DFT results

## Na15Pb4 (#220)
HSE06 hybrid DFT results
calculated band gap: 0.00 eV